Computed values

r²SCAN gives tetragonal Ga2ZnRuSr (space group No. 123) an imaginary part of the interband dielectric function at 0.5 eV of 0.71, an imaginary part of the interband dielectric function at 0.75 eV of 0.72, an imaginary part of the interband dielectric function at 1 eV of 1.2, an imaginary part of the interband dielectric function at 1.25 eV of 2.9, an imaginary part of the interband dielectric function at 1.5 eV of 5.1 and an imaginary part of the interband dielectric function at 2 eV of 8.9.
r2SCAN+U predicts that Pu3I3Cl5 (space group P-62m) has a formation enthalpy of -2.0 eV atom⁻¹.
r²SCAN gives La3ScGa2 (space group Ibam) a shortest Sc–Ga distance of 2.97 angstrom and a shortest La–Ga distance of 3.14 angstrom.
r2SCAN+rVV10 gives C13H12ClNO (space group P-1) an avg. Bader vol. (C) of 10.3 Å³, an avg. Bader vol. (H) of 5.9 Å³, an avg. Bader vol. (O) of 15.6 Å³, an avg. Bader vol. (N) of 12.1 Å³ and an avg. Bader vol. (Cl) of 32.1 Å³.